{"compound": "L12 Pt₃Al", "system": "Ga dopant on a Pt site (GaPt), 1 in every 24 substituted", "method": "hybrid DFT (HSE06)", "remark": "doubtful: it includes the strain energy of another functional's geometry", "substitution energy E_sub [eV]": -1.25}
{"compound": "TiAl₃N₄", "space_group": "I4/mmm", "system": "(100) surface, 10.3 Å slab", "method": "DFT (r2SCAN)", "γ_surf [J/m^2]": 1.48}
{"compound": "K2NaCrF6", "space_group": "Fm-3m", "system": "(110) surface, 8.8 Å film", "method": "r2SCAN+rVV10", "largest local magnetic moment (spin contribution) [μ_B]": 2.539}
{"compound": "Sc₃BiTe₂", "space_group": "Immm", "system": "(001) surface, 18.6 Å slab", "method": "DFT (LDA)", "calculated energy gap [eV]": 0.00}
{"compound": "Pt₃In", "space_group": "P6₃/mmc", "system": "(0001) surface, 9.2 Å slab", "method": "hybrid DFT (HSE06)", "average DOS within approximately ±0.2 eV of the Fermi level [states/eV per atom]": 0.674}
{"compound": "Sr₄GaBi", "space_group": "C2/c", "system": "(110) surface, 15.1 Å slab", "method": "vdW-DF2", "remark": "doubtful: a label or description may not fit the structure that was computed", "WF [eV]": 1.48}
{"compound": "Sr₈AsP₅", "space_group": "I4̄", "system": "neutral P monovacancy (VP) (site 2 of 2), 28-atom supercell, elemental reference states", "method": "DFT (r2SCAN)", "E_form [eV]": 0.14}
{"compound": "Hf₂ZrSnSe₈", "space_group": "P3m1", "system": "Sb dopant on a Se site (SbSe) (site 2 of 8), 1 in every 24 substituted", "method": "rev-vdW-DF2", "remark": "doubtful: it includes the strain energy of another functional's geometry", "substitution energy E_sub [eV]": 2.27}
{"compound": "VPtGa", "space_group": "I4mm", "system": "(110) surface, 9.8 Å slab", "method": "optB86b-vdW", "calculated energy gap [eV]": 0.00}
{"compound": "RaAlSiH", "space_group": "P3m1", "method": "HSE06+BSE", "median energy of optical excitations [eV]": 2.918}
{"compound": "Nb₂AsP", "space_group": "Imm2", "system": "(010) surface, 15.3 Å slab", "method": "DFT-PBEsol", "average DOS within approximately ±0.2 eV of the Fermi level [states/eV per atom]": 0.475}
{"compound": "NbRh", "space_group": "Pmma", "system": "Cd dopant on a Rh site (CdRh) (site 2 of 2), with 8.33% cadmium", "method": "DFT (r2SCAN)", "lattice parameter along the a axis [Å]": 13.72, "length of lattice vector b [Å]": 2.844, "c [Å]": 4.876, "average distance from the dopant site to its 12 nearest neighbors [Å]": 2.851, "per-atom volume change ΔV/V_0 [%]": 1.339}
{"compound": "wurtzite copper(I) hydride", "system": "(112̄0) surface, 5.7 Å slab", "method": "DFT-PBEsol", "ionization energy [eV]": 4.33}
{"compound": "Mn₂Ge", "space_group": "P6₃/mmc", "system": "Si dopant on a Ge site (SiGe), 1 in every 12 substituted", "method": "DFT (r2SCAN)", "average DOS within approximately ±0.4 eV of the Fermi level [states/eV per atom]": 0.538, "spin polarization P close to the Fermi level [%]": -18.29, "total spin magnetic moment of the cell [μ_B]": 76.18, "largest local magnetic moment (spin contribution) [μ_B]": 3.432}
{"compound": "1T-niobium disulphide", "space_group": "P3̄m1", "system": "Sb dopant on a Nb site (SbNb), 1 in every 9 substituted", "method": "r2SCAN+D3(BJ)", "substitution energy E_sub [eV]": 2.87}
{"compound": "HfNbV2C4", "space_group": "R3m", "method": "PET-OMAD-S (machine-learned potential)", "Voigt–Reuss–Hill shear modulus [GPa]": 170.6, "polycrystalline Young's modulus (Hill) [GPa]": 424.0, "C11 [GPa]": 501.1, "C12 [GPa]": 156.4, "C13 [GPa]": 175.6, "C33 [GPa]": 452.4}
{"compound": "Ta₂W₂S₇Te", "space_group": "P3m1", "system": "neutral Te-on-S antisite defect (TeS) (site 3 of 7), periodic cell with 36 atoms", "method": "rVV10", "average DOS within approximately ±0.4 eV of the Fermi level [states/eV per atom]": 0.461}
{"compound": "Zr₃GeO₈", "space_group": "I4̄2m", "system": "Na dopant on a Zr site (NaZr) (8-fold site), 1 in every 6 substituted", "method": "hybrid DFT (HSE06)", "calculated width of the largest electronic gap close to E_F [eV]": 3.623, "calculated occupied-unoccupied gap [eV]": 0.081, "total spin magnetic moment of the cell [μ_B]": 3, "largest local magnetic moment (spin contribution) [μ_B]": 0.626}
{"compound": "IrWO₅", "space_group": "Amm2", "system": "Cl dopant on an O site (ClO) (next to 2 Ir and 1 W), 1 in every 20 substituted", "method": "hybrid DFT (HSE06)", "substitution energy E_sub [eV]": 1.94}
{"compound": "CuC₃NH₄I", "system": "neutral N-on-C antisite defect (NC) (next to 1 H) in a sheet, periodic cell with 40 atoms", "method": "DFT (r2SCAN)", "total spin magnetic moment of the cell [μ_B]": 1, "largest local magnetic moment (spin contribution) [μ_B]": 0.229}
{"compound": "Hg₂Zn₃S₂Te₃", "space_group": "Imm2", "system": "(010) surface, 6.4 Å slab", "method": "PET-OMat-S+D3(BJ) (machine-learned potential)", "γ_surf [J/m^2]": 0.41}
{"compound": "Ta₂VO₆", "space_group": "C2/m", "system": "neutral O monovacancy (v_O) (next to 1 Ta), periodic cell with 36 atoms", "method": "vdW-DF-C09", "calculated occupied-unoccupied gap [eV]": 0.153}
{"compound": "Mg₂Eu", "space_group": "P6₃/mmc", "system": "(101̄0) surface, 5.4 Å slab", "method": "hybrid DFT (HSE06)", "total magnetic moment per atom [μB per atom]": 2.42}
{"compound": "BaPbCu₂Te₄", "space_group": "Imma", "method": "DFT-PBEsol", "remark": "doubtful: the cell and its end members may not have kept one structure", "ΔH_mix relative to BaCuTe₂ (P4/nmm) and PbCuTe₂ (P4/nmm) [meV/atom]": -6.130}